## Heusler Co2FeGa, (110) face, film 4.0 angstroms in thickness
hybrid DFT (HSE06) results
remark: doubtful: it includes the strain energy of another functional's geometry
surface energy σ: 1.87 J/m2

## PdRh2 (P-3m1), (0001) face, film 6.6 angstroms in thickness
DFT (PBEsol) results
surface energy σ: 2.65 J/m2

## CoRuSi2 (P21), (100) face, film 9.1 angstroms in thickness
DFT (r2SCAN) results
remark: doubtful: it includes the strain energy of another functional's geometry
surface energy σ: 2.69 J/m2

## Cd3Zn2Se2Te3 (Imm2), (100) surface, 6.5 Å film
r2SCAN+rVV10 results
surface energy σ: 0.42 J/m2

## NiSn5Y3 (P-62m), (10-10) face, film 6.6 angstroms in thickness
DFT (LDA) results
remark: doubtful: it includes the strain energy of another functional's geometry
surface energy σ: 0.74 J/m2

## Bi2InS4Cl (C2/m), (010) surface, 9.7 Å film
r2SCAN+rVV10 results
remark: doubtful: it includes the strain energy of another functional's geometry
surface energy σ: 0.64 J/m2

## Bi2Ca6Pd (P-62m), (10-10) face, film 14.5 angstroms in thickness
r2SCAN+SOC results
remark: doubtful: it includes the strain energy of another functional's geometry
surface energy σ: 0.51 J/m2

## Ag3Au2 (Immm), (001) face, film 7.2 angstroms in thickness
DFT (PBEsol) results
surface energy σ: 1.15 J/m2

## MoN2Ta (P-6m2), (11-20) face, film 4.3 angstroms in thickness
BEEF-vdW results
remark: doubtful: it includes the strain energy of another functional's geometry
surface energy σ: 2.59 J/m2

## In2LaPd8 (P-1), (010) face, film 18.5 angstroms in thickness
N12 results
remark: doubtful: it includes the strain energy of another functional's geometry
surface energy σ: 1.33 J/m2

## InSSeZr (R3m), (11-20) face, film 5.4 angstroms in thickness
PET-OMat-S (machine-learned potential) results
surface energy σ: 0.49 J/m2

## BiKSSe (R3m), (11-20) face, film 6.2 angstroms in thickness
WC results
remark: doubtful: it includes the strain energy of another functional's geometry
surface energy σ: 0.59 J/m2

## HfNiP (P63/mmc), (11-20) face, film 3.7 angstroms in thickness
DFT (r2SCAN) results
surface energy σ: 2.14 J/m2

## MgS2 (Pa-3), (110) face, film 8.6 angstroms in thickness
hybrid DFT (HSE06) results
surface energy σ: 0.76 J/m2

## AlFeGe (P4/nmm), (001) face, film 10.9 angstroms in thickness
PET-OMat-S (machine-learned potential) results
surface energy σ: 1.18 J/m2

## Co4Sn6Y (I-42m), (001) face, film 4.6 angstroms in thickness
DFT (LDA) results
remark: doubtful: it includes the strain energy of another functional's geometry
surface energy σ: 1.39 J/m2